Calculated properties

hybrid DFT (HSE06) predicts that a vacancy of Hf next to interstitial H in HfO2 (space group Pca21) has a total magnetic moment in charge state -1 of 0 μB and a total magnetic moment in charge state -3 of 0 μB.
hybrid DFT (HSE06) predicts that Ti on Hf's site in HfZrO4 (space group Pc) (an ordered alloy) (remark: the host may rearrange around Ti_Hf(+2)) has a total magnetic moment in charge state +2 of 2 μB.
hybrid DFT (HSE06) predicts that the Cd_Ga–O_N center in hexagonal GaN has a total magnetic moment in charge state 0 of 0 μB.
hybrid DFT (HSE06) gives the N_O–Fᵢ center in monoclinic ZrO₂ (remark: N_O–F_i(+4) can rearrange into a lower defect; the host may rearrange around N_O–F_i(+4); N_O–F_i can rearrange into a lower defect) a total magnetic moment in charge state +4 of 0 μB.